{"compound": "SSeW", "space_group": "No. 187", "system": "neutral Va_W defect (next to 6 S), supercell size: 24 atoms, reference: pure elements", "method": "rev-vdW-DF2", "formation energy [eV]": 6.06}
{"compound": "YAlO3 (yttrium monoaluminate)", "space_group": "No. 74", "system": "neutral Al_Y defect, supercell size: 40 atoms, reference: pure elements", "method": "DFT-PBE", "remark": "doubtful: it includes the strain energy of another functional's geometry", "formation energy [eV]": 3.38}
{"compound": "ordered SrNiSi0.5Ge0.5", "space_group": "No. 25", "system": "neutral Va_Ni defect (next to 1 Ge and 2 Si), supercell size: 24 atoms, reference: pure elements", "method": "DFT-r2SCAN", "remark": "doubtful: it includes the strain energy of another functional's geometry", "formation energy [eV]": 0.96}
{"compound": "CdS3Zn2", "space_group": "No. 146", "system": "neutral Va_Zn defect (site 2 of 2), supercell size: 24 atoms, reference: pure elements", "method": "DFT-PBE", "formation energy [eV]": 4.05}